Computed values

At the DD-PBE0 on HSE06 geometries level, N on the Al site (NAl) in AlN (charge +1, spin 1/2, about Cs symmetry, nucleus: N with 1 N at 1.44 Å and 3 Al at 1.98 to 2.11 Å, 1.44 Å from the atom with the most spin) shows a ¹⁴N isotropic hyperfine coupling constant of 0.52 MHz, a nitrogen-14 anisotropic hyperfine parameter (A∥ − a)/2 of 4.12 MHz, a ¹⁴N quadrupole coupling constant e²qQ/h of 5.97 MHz and a net spin within the atom's Voronoi cell of 0.062 electrons.
According to DD-PBE0 on HSE06 geometries, O on N's site next to a vacancy of Ga in wurtzite GaN (space group P63mc) (charge 0, spin 1, about Cs symmetry, nucleus: N with 3 Ga at 1.92 to 1.93 Å, with the most spin, mean of 2 alike) (remark: the ground state is unsure) has a ¹⁴N isotropic hyperfine coupling constant of 16.5 MHz, a nitrogen-14 anisotropic hyperfine parameter (A∥ − a)/2 of 18.4 MHz, a ¹⁴N quadrupole coupling constant e²qQ/h of 3.90 MHz and a net spin within the atom's Voronoi cell of 0.803 electrons.